First-principles data

Formula & Symmetry & Case & Method & Remark & Result & measured \\
\hline
rhombohedral Cs$_{5}$CuAs$_{2}$ & R$\bar{3}$m & - & PET-OMat-S+D3(BJ) (machine-learned potential) & - & volume per atom 38.0 Å³ per atom & - \\
tetragonal CaCo$_{2}$Sb$_{2}$ & I4/mmm & (101) surface plane, 11.8 Å film & optPBE-vdW & doubtful: it includes the strain energy of another functional's geometry & surface energy 1.04 J m⁻² & - \\
cubic V$_{2}$MoFe & Fm$\bar{3}$m & (110) surface plane, 8.3 Å film & LDA & - & electron work function 4.95 eV & - \\
rhombohedral arsenic telluride & - & Si$_{Te}$ center (3-fold site), 1 in 21 & MACE-MPA-0 (machine-learned potential) & doubtful: it includes the strain energy of another functional's geometry & substitution energy E$_{sub}$ 1.22 eV & - \\
hexagonal Sc$_{6}$NiGa$_{2}$ & P$\bar{6}$2m & neutral Ni$_{Sc}$ center (13-fold site), 27-atom cell, from the pure elements & HSE06 & doubtful: it includes the strain energy of another functional's geometry & formation enthalpy 0.80 eV & - \\
B8 aluminum phosphide & - & neutral H$_{i}$ center, 48-atom cell, P-rich & MACE-MPA-0 (machine-learned potential) & - & formation enthalpy 0.91 eV & - \\
BaCu2O2 & I41/amd & - & HSE06 & - & calculated largest E$_{g}$ near the Fermi energy 2.610 eV; calculated energy separation between the highest filled and lowest empty states 2.610 eV & - \\
In5N3P2 & R3m & neutral N vacancy (site 1 of 3), 30-atom cell, from the pure elements & r²SCAN & - & formation enthalpy 1.47 eV & - \\
β-strontium orthosilicate & P2$_{1}$/c & Nb$_{Si}$ center, 1 in 4 & AM05 & - & total spin moment per cell 0.999 μ_B; maximum local spin moment 0.521 μ_B & - \\
tetragonal NaCuAgPS$_{4}$ & I$\bar{4}$ & - & HSE06 & - & effective mass of electrons 0.27 mₑ & - \\
β-beryllium oxide & - & - & HSE06+BSE & - & binding energy of the first direct exciton 0.934 eV; strong-absorption onset (α = 10 μm⁻¹) 8.202 eV; reflectivity at 589 nm 6.890 %; refractive index at a wavelength of 589 nm 1.712; refractive index at a wavelength of 193 nm 1.903; extinction coefficient at 193 nm 0.000 & BeO (P63mc): refractive index = 1.679 (extrapolated to infinite wavelength); BeO (wurtzite, P63mc): exciton binding energy = 175 meV \\
monoclinic TiNb$_{10}$ & C2/m & - & PBEsol & - & elastic Debye temperature θ$_{D}$ 228.0 K & - \\
monoclinic InCu$_{3}$Au$_{4}$Sn$_{4}$ & C2/m & (100) surface plane, 19.9 Å film & PBEsol & - & electron work function 4.49 eV & - \\
Sn6SiGe3 & Imm2 & - & N12 & doubtful: it includes the strain energy of another functional's geometry & formation energy per atom 0.08 eV/atom & - \\
Ca2AlF8 & C2/m & (100) surface, 13.1 Å film & HISS & doubtful: it includes the strain energy of another functional's geometry & surface energy 0.62 J m⁻² & - \\
tetragonal CoPdNi$_{2}$ & P4/mmm & - & PBEsol+SOC & - & net spin moment 0.80 μB per atom & - \\
hexagonal KInO$_{2}$ & P6$_{3}$/mmc & - & PBEsol & - & bulk modulus B$_{0}$ 95 GPa & - \\
rhombohedral SrNiCuZn & R3m & Mn$_{Ni}$ center, 1 in 8 & r2SCAN+rVV10 & doubtful: it includes the strain energy of another functional's geometry & substitution energy E$_{sub}$ 0.58 eV & - \\
Cu2InGaSe4 & I-42m & - & rSCAN & - & calculated energy separation between the highest filled and lowest empty states 0.105 eV & - \\
Cs2NiBr5 & I4mm & - & r2SCAN+rVV10 & - & effective mass of electrons 2.19 mₑ & - \\
tetragonal strontium gallate (SrGa$_{2}$O$_{4}$) & I$\bar{4}$2d & neutral Sr$_{i}$ center, 28-atom cell, from the pure elements & r²SCAN & - & formation enthalpy 2.45 eV & - \\
rhombohedral In$_{7}$PAs$_{4}$Sb$_{2}$ & R3m & - & r²SCAN & - & unit cell dimension a 4.388 Å; cell length c 75.44 Å & - \\
TiTaMnIr & - & thin (110)-oriented layer, about 9 Å thick, with Pt for the outermost Ir & HSE06 & - & electron work function 4.65 eV & - \\
orthorhombic Zn$_{6}$S$_{3}$Se$_{2}$Te & C222 & neutral V$_{Se}$ center, 24-atom cell, from the pure elements & HSE06 & - & formation enthalpy 3.77 eV & - \\
monoclinic ordered W$_{5}$Ge$_{0.5}$Si$_{2.5}$ & C2 & Ga$_{Si}$ center (next to 2 Ge and 8 W), 1 in 10 & PBEsol & - & substitution energy E$_{sub}$ 0.53 eV & - \\
ScSeCl & - & 2D sheet & r2SCAN+D3(BJ)-ATM & - & VBM depth below vacuum 6.37 eV & - \\
ZrPd2Si2 & Cmc21 & (010) surface, 16.8 Å film & r2SCAN+D3(BJ)-ATM+SOC & - & electron work function 4.36 eV & - \\
cubic SrAgBi & F$\bar{4}$3m & (110) surface plane, 7.5 Å film & HISS+SOC & - & VBM depth below vacuum 3.96 eV & - \\
tetragonal BaRh$_{2}$Ge$_{2}$ & I4/mmm & - & LDA & - & N(E) within ~0.4 eV of E$_{F}$ 0.365 states/eV per atom & - \\
rhombohedral TlSbO$_{3}$ & R$\bar{3}$ & Cl$_{O}$ center, 1 in 18 & PBEsol & - & total spin moment per cell 1 μ_B; maximum local spin moment 0.152 μ_B & - \\
ZrAgAl & P-62m & (10-10) surface, 11.7 Å film & PET-OMAD-S (machine-learned potential) & - & surface energy 1.84 J m⁻² & - \\
Sn2STe & Pmc21 & - & PET-MAD-S 1.6 (machine-learned potential) & - & bulk modulus B$_{0}$ 23 GPa & - \\